First-principles data

Task: estimate the PBEsol result for trigonal Ni2Au4Cu3Sn3 (P3m1, No. 156) (remark: doubtful: the cells may differ in a second way, such as a distortion that only some of them made, so their differences needn't come from the stated change).
Answer: mean density of states in a window of roughly ±0.4 eV centred on EF 0.439 states/eV per atom

Task: estimate the BEEF-vdW result for W5Ge3 (I4/mcm).
Answer: mean density of states in a window of roughly ±0.4 eV centred on EF 0.627 states/eV per atom